DD-RSH-CAM gives Ba replacing Si (Ba$_{\mathrm{Si}}$) in sinoite (disilicon dinitride oxide) (remark: this charge state isn't settled) a minimum Ba–O interatomic distance in charge state +3 of 2.29 angstrom, a barium displacement from the lattice site in the +3 charge state of 2.40 angstrom, a minimum Ba–O interatomic distance in charge state +2 of 2.28 angstrom, a barium displacement from the lattice site in the +2 charge state of 2.22 angstrom, a minimum Ba–O interatomic distance in charge state +1 of 2.34 angstrom and a barium displacement from the lattice site in the +1 charge state of 2.27 angstrom. RPBE//r²SCAN+rVV10 predicts that initially bare Cu(100), after adsorbing 11.8 O per nm² (1.01 nm² cell) (remark: a rebuilt layer, which a real surface needn't reach; r2SCAN+rVV10 missed its lab check on level shifts) has a work function of 4.76 eV and a ΔΦ relative to the unmodified surface of 0.42 eV.